Computed values

Calculations on the (1 1 0) surface plane of BaNiS₂ (P4/nmm) (non-spin-polarized) with PBE yield a WF of 4.20 eV.

With r2SCAN+rVV10, we obtain for the (1 0 0) surface plane of Y₄CuSe₃ (I4/mmm) a WF of 3.11 eV.

With r2SCAN, we obtain for the (331) surface of ZrAu2Zn (Fm-3m) a WF of 4.39 eV.

With PBE, we obtain for the (0 1 1) surface plane of Ba₂Bi₃ (Immm) a WF of 3.14 eV.